Computed values

Si on Ga's site with added H near the interface of Si3N4 on the polar faces of GaN, 3.3 Å into the GaN from interface 1, the Ga face, (0001), of GaN against Si3N4 / HISS (remark: one site in one model; the passivant doesn't stay bonded at the defect; its depth differs with its charge; not checked against measurements) / energy released on binding a free H atom, with the defect in charge state +1 both before and after: 0.90 eV